Simulation summary

Q: What does GGA-PBEsol give for a cobalt aluminide(11$\bar{2}$0) slab in R$\bar{3}$m (slab thickness = 9.4 Å)?
A: The average DOS within approximately ±0.2 eV of the Fermi level is 0.983 states/eV per atom, the spin polarization near the Fermi level is -40.23 % and the maximum site-projected spin moment is 1.067 μ_B.

Task: estimate the GGA-PBE result for a CaHfO$_2$F$_2$(11$\bar{2}$0) slab in R3m (slab thickness = 5.5 Å) (remark: doubtful: it includes the strain energy of another functional's geometry).
Answer: surface energy 0.57 J m⁻²

Task: estimate the PBE+D3 result for an Au$_3$Cd$_2$(001) slab in C2/m (slab thickness = 14.2 Å).
Answer: work function φ 4.35 eV

Q: What does PBE+D3(BJ) give for substitutional Sb on the Te site ($\mathrm{Sb_{Te}}$) (site 2 of 2) in InGa$_3$Te$_2$S$_2$ in P3m1 (site fraction 1/8) (remark: doubtful)?
A: The substitution energy E$_{sub}$ is 1.22 eV.